DFT results

At the revTPSS level, MnGeO3 ilmenite (under uniaxial strain of -2.4% in the [0001] direction) shows a net moment of 0.0 μB/atom.